First-principles data

tetragonal CaYCu4Si4 (103) surface (P4/mmm), outermost layer 2 Cu, subsurface 2 Si; DFT-r2SCAN; change in distance of the outermost Cu atoms from the slab midplane on relaxation -0.34 Å